Calculated properties

According to r2SCAN meta-GGA, MgAg2O2 [Ibam] has a density of 5.18 g/cm³, an energy above competing phases of 147 meV/atom and a cohesive energy of 3.76 eV/atom.
At the r2SCAN+rVV10 level, AgInO(AsO4) [C2/c] shows a density of 5.68 g/cm³, an energy above competing phases of 86 meV/atom and a cohesive energy of 4.10 eV/atom.
At the r2SCAN+rVV10 level, NbLaS4 [P-1] shows a density of 4.63 g/cm³, an energy above competing phases of 65 meV/atom, a cohesive energy of 5.52 eV/atom and a states at Fermi level of 0.36 per eV per atom.
When PbLi4O4 (Cmcm) is measured, the density is 4.98 g/cm³ (orthorhombic). At the r2SCAN meta-GGA level, PbLi4O4 [Cmcm] shows a density of 5.08 g/cm³, an energy above competing phases of -13 meV/atom and a cohesive energy of 4.02 eV/atom.
At the r2SCAN+rVV10 level, Ni2SeS [R3m] shows a density of 6.49 g/cm³, an energy above competing phases of 28 meV/atom, a cohesive energy of 4.30 eV/atom and a states at Fermi level of 0.42 per eV per atom.
At the r2SCAN+rVV10 level, SnHf2O5 [Pnma] shows a density of 7.82 g/cm³, an energy above competing phases of 245 meV/atom and a cohesive energy of 6.91 eV/atom.
According to r2SCAN+rVV10, GaInSe [P21/m] has a density of 5.77 g/cm³, an energy above competing phases of 16 meV/atom, a cohesive energy of 3.23 eV/atom and a states at Fermi level of 0.11 per eV per atom.
According to r2SCAN+rVV10, ZnNi2MoP3 [Pm] has a density of 6.58 g/cm³, an energy above competing phases of 80 meV/atom, a cohesive energy of 4.47 eV/atom and a states at Fermi level of 0.30 per eV per atom.
At the r2SCAN+U level, Cu3BaO4 [P4/mmm] shows a density of 5.44 g/cm³.
According to r2SCAN+rVV10, SnSiF [P2/c] has a density of 4.69 g/cm³, an energy above competing phases of 92 meV/atom, a cohesive energy of 4.38 eV/atom and a states at Fermi level of 0.19 per eV per atom.
According to r2SCAN meta-GGA, Sn2NbLa [Cmcm] has a density of 7.49 g/cm³, an energy above competing phases of 269 meV/atom, a cohesive energy of 4.56 eV/atom and a states at Fermi level of 0.50 per eV per atom.
At the r2SCAN meta-GGA level, La2Cr2B3 [C2/m] shows a density of 5.56 g/cm³, an energy above competing phases of 95 meV/atom and a states at Fermi level of 0.58 per eV per atom.
According to r2SCAN+rVV10, CaGa2BiAs [P21/m] has a density of 5.95 g/cm³, an energy above competing phases of 45 meV/atom, a cohesive energy of 3.32 eV/atom and a states at Fermi level of 0.01 per eV per atom.
At the r2SCAN+rVV10 level, WOSe [P312] shows a density of 9.60 g/cm³, an energy above competing phases of 34 meV/atom, a cohesive energy of 6.00 eV/atom and a states at Fermi level of 0.02 per eV per atom.
According to r2SCAN+U, VNi3O5 [P21/m] has a density of 5.69 g/cm³ and an energy above competing phases of 22 meV/atom.
According to r2SCAN+rVV10, AlSbSiO6 [P312] has a density of 5.56 g/cm³, an energy above competing phases of 67 meV/atom and a cohesive energy of 5.70 eV/atom.
According to r2SCAN+rVV10, MoSnSe5 [P1] has a density of 5.57 g/cm³, an energy above competing phases of 37 meV/atom, a cohesive energy of 3.76 eV/atom and a states at Fermi level of 0.02 per eV per atom.
At the r2SCAN+rVV10 level, WTa4SnO14 [Cc] (spin-restricted) shows a density of 8.41 g/cm³.
At the r2SCAN meta-GGA level, Sr2ZnN2 [I4/mmm] shows a density of 4.70 g/cm³ and a cohesive energy of 3.64 eV/atom.
At the r2SCAN meta-GGA level, Co4Cu5Se8 [P-4m2] shows a density of 5.85 g/cm³, a cohesive energy of 3.67 eV/atom and a states at Fermi level of 0.252 per eV per atom.
According to r2SCAN+rVV10, MnCuZnP2 [P2/m] has a density of 5.34 g/cm³, an energy above competing phases of 111 meV/atom, a cohesive energy of 3.52 eV/atom and a states at Fermi level of 0.32 per eV per atom.
According to r2SCAN+rVV10, TiHfSe3 [P-31c] has a density of 7.15 g/cm³, a cohesive energy of 5.38 eV/atom and a states at Fermi level of 0.285 per eV per atom.
At the r2SCAN meta-GGA level, IrMnCsH6 [P212121] shows a density of 5.93 g/cm³, an energy above competing phases of -13 meV/atom and a cohesive energy of 3.07 eV/atom.
According to r2SCAN+rVV10, OsTm3 [Pnma] has a density of 11.69 g/cm³ and a states at Fermi level of 0.60 per eV per atom.
According to r2SCAN+rVV10, Ag3Co3Sb4 [P21/m] has a density of 9.09 g/cm³, an energy above competing phases of 97 meV/atom, a cohesive energy of 3.55 eV/atom and a states at Fermi level of 0.44 per eV per atom.
According to r2SCAN+D4, Ta2O3I4 [C2/m] has a density of 6.08 g/cm³.
According to r2SCAN+rVV10, ZnMn2SiS5 [Cmm2] has a density of 3.19 g/cm³, an energy above competing phases of 22 meV/atom and a cohesive energy of 4.15 eV/atom.
According to r2SCAN+rVV10, MgCO3·5H2O [P-1] has a density of 1.85 g/cm³, an energy above competing phases of 21 meV/atom and a cohesive energy of 4.13 eV/atom.
According to r2SCAN meta-GGA, Hf2Nb2Mn6GaAl [P3m1] has a density of 8.66 g/cm³, an energy above competing phases of 12 meV/atom, a cohesive energy of 4.53 eV/atom and a states at Fermi level of 0.63 per eV per atom.
According to r2SCAN meta-GGA, DyMn2Co3 [P6/mmm] has a density of 8.36 g/cm³, an energy above competing phases of 95 meV/atom and a states at Fermi level of 0.60 per eV per atom.
According to r2SCAN+U, IrCoO3 [P-1] has a density of 9.34 g/cm³ and an energy above competing phases of 117 meV/atom.
According to r2SCAN+rVV10, HgNaAs [Fddd] has a density of 5.98 g/cm³, an energy above competing phases of 20 meV/atom and a cohesive energy of 1.96 eV/atom.